Simulation summary

- monoclinic Co$_{3}$In$_{2}$O$_{8}$ (C2/m), neutral vacancy on the In sublattice, 26-atom simulation cell: HSE12s net μ$_{spin}$ per cell 5 μ_B, maximum local spin moment 1.130 μ_B
- vacancy-ordered double perovskite rubidium hexachlorozirconate (Fm$\bar{3}$m), neutral vacancy on the Rb sublattice, 36-atom simulation cell: DFT-LDA (remark: doubtful) net μ$_{spin}$ per cell 0.995 μ_B
- calcium metagermanate perovskite (Pnma), K-for-Ca substitution, 25% K doping: SCAN (remark: doubtful: the moment doesn't fit the electron count, so bands are partly filled on this k-mesh) net μ$_{spin}$ per cell 0.618 μ_B, maximum local spin moment 0.078 μ_B
- ZrPtS3Se (P3m1), Cl substituting for S (site 3 of 3), 1 in 12: vdW-DF-cx (remark: doubtful) net μ$_{spin}$ per cell 0.331 μ_B, maximum local spin moment 0.063 μ_B
- monoclinic CsNaHgS$_{2}$ (C2/m), neutral vacancy on the Na sublattice, 30-atom simulation cell: GGA-PBEsol (remark: doubtful: the moment doesn't fit the electron count, so bands are partly filled on this k-mesh) net μ$_{spin}$ per cell 0.657 μ_B, maximum local spin moment 0.097 μ_B
- rhombohedral ordered In$_{0.875}$Al$_{0.125}$As (R3m), neutral vacancy on the As sublattice (site 7 of 8), 48-atom simulation cell: HSEsol (remark: doubtful) net μ$_{spin}$ per cell 1 μ_B
- Ba2In2O5 (P4/mmm), Hg substituting for In, 1 in 8: r2SCAN meta-GGA net μ$_{spin}$ per cell 1 μ_B, maximum local spin moment 0.204 μ_B
- tetragonal Mg$_{4}$Zn$_{3}$O$_{7}$ (I4/mmm), Ag-for-Zn substitution (site 2 of 2), 6.67% Ag doping: r2SCAN meta-GGA net μ$_{spin}$ per cell 1 μ_B, maximum local spin moment 0.412 μ_B
- cubic Laves phase YbRh$_{2}$, Ir-for-Rh substitution, 1/16 substitution: DFT-LDA (remark: doubtful; 4f moments left out) net μ$_{spin}$ per cell 0.002 μ_B
- trigonal In$_{4}$Al$_{2}$P$_{3}$As$_{3}$ (P3m1), Pb-for-Al substitution (site 1 of 2), 1/8 substitution: HSEsol (remark: doubtful) net μ$_{spin}$ per cell 0.000 μ_B, maximum local spin moment 0.000 μ_B
- K4AuCl3 (Pm-3m), S substituting for Cl, 1 in 12: r2SCAN+D4 net μ$_{spin}$ per cell 1 μ_B, maximum local spin moment 0.794 μ_B
- KH3O2 (P21/c), neutral H vacancy (site 1 of 3), 24-atom cell: LAK net μ$_{spin}$ per cell 1 μ_B, maximum local spin moment 0.515 μ_B
- beta-iron disilicide, Ir-for-Fe substitution (site 1 of 2), 1/8 substitution: DFT-LDA (remark: doubtful: the moment doesn't fit the electron count, so bands are partly filled on this k-mesh) net μ$_{spin}$ per cell 0.676 μ_B, maximum local spin moment 0.115 μ_B
- monoclinic Ga2S3 (Cc), Hf substituting for Ga (site 2 of 2), 1 in 12: r2SCAN meta-GGA net μ$_{spin}$ per cell 1 μ_B, maximum local spin moment 0.285 μ_B
- Cd3ZnS2Se2 (Cmm2), Sb substituting for Se, 1 in 8: r2SCAN meta-GGA net μ$_{spin}$ per cell 1 μ_B, maximum local spin moment 0.263 μ_B
- rhombohedral indium(II) selenide, Fe-for-Se substitution (site 1 of 2), 1/14 substitution: DFT-LDA (remark: doubtful: the moment doesn't fit the electron count, so bands are partly filled on this k-mesh) net μ$_{spin}$ per cell 2.251 μ_B, maximum local spin moment 2.747 μ_B
- orthorhombic GeSiN$_{2}$O (Pmm2), S-for-N substitution (next to 1 Ge and 2 Si), 1/16 substitution: DFT-LDA net μ$_{spin}$ per cell 1 μ_B, maximum local spin moment 0.309 μ_B
- rhombohedral Sc$_{3}$GaO$_{6}$ (R$\bar{3}$), Cd-for-Sc substitution, 1/12 substitution: GGA-PBEsol net μ$_{spin}$ per cell 1 μ_B, maximum local spin moment 0.212 μ_B
- chalcopyrite CuAlS2 (I-42d), Ti substituting for Al, 1 in 8: r2SCAN meta-GGA net μ$_{spin}$ per cell 1 μ_B, maximum local spin moment 0.831 μ_B
- hexagonal germanium(IV) oxide, Ni-for-Ge substitution, 1/9 substitution: GGA-PBEsol net μ$_{spin}$ per cell 4 μ_B, maximum local spin moment 1.971 μ_B
- cubic Mn$_{2}$CoGe (F$\bar{4}$3m), Al-for-Ge substitution, 1/8 substitution: r2SCAN meta-GGA (remark: doubtful: a reported test of magnetic order or of stability may not show what is said of it) net μ$_{spin}$ per cell 70.9 μ_B, maximum local spin moment 3.786 μ_B
- hexagonal zinc monosulfide, Ir-for-Zn substitution, 1/18 substitution: DFT-LDA net μ$_{spin}$ per cell 3 μ_B, maximum local spin moment 1.724 μ_B
- MgAl2O4 (I41/amd), W substituting for Mg, 1 in 4: mBJ net μ$_{spin}$ per cell 4 μ_B, maximum local spin moment 2.954 μ_B
- monoclinic La$_{2}$MnNiO$_{6}$, neutral vacancy on the O sublattice (site 1 of 3), 40-atom simulation cell: r2SCAN+rVV10 net μ$_{spin}$ per cell 20 μ_B, maximum local spin moment 3.207 μ_B